According to WC, alpha-cobalt (P63/mmc) (+0.8% equibiaxial strain in (0001)) (remark: doubtful) has a mean Fermi velocity of 3.530 10⁵ m/s.